Task: estimate the HSE06 result for a (0001) surface slab of BaMo3Te3 (around 11 Å in thickness).
Answer: theoretical bandgap 0.00 eV

Q: What does HSE06 give for the (001) surface of V3CrMn (Cmcm) (4.0 Å film)?
A: The theoretical bandgap is 0.00 eV.

Task: estimate the HSE06 result for a 2D sheet of monoclinic CaTlBr3 (P2_1/m) (layer number N = 1).
Answer: theoretical bandgap 4.74 eV

In the lab, BaAl2S4 (cubic, Pa-3) shows a band gap of 4.1 eV.
Task: estimate the r2SCAN0 result for BaAl2S4 (P4/nbm).
Answer: theoretical bandgap 5.90 eV

Task: estimate the HSE06 result for the (11-20) surface of hexagonal BaPd2Ge (P6_3/mmc) (d_slab = 4.4 Å) (remark: doubtful).
Answer: theoretical bandgap 0.26 eV

Task: estimate the PBEsol+DMFT result for monoclinic MnIr2Ga4 (C2/m).
Answer: theoretical bandgap 0.00 eV

Q: What does HSEsol give for KRb3Cd2Cl4Br4 (Amm2)?
A: The theoretical bandgap is 3.92 eV.

Q: What does r2SCAN give for the (010) surface of orthorhombic La3NiSi3 (Imm2) (d_slab = 8.7 Å)?
A: The theoretical bandgap is 0.00 eV.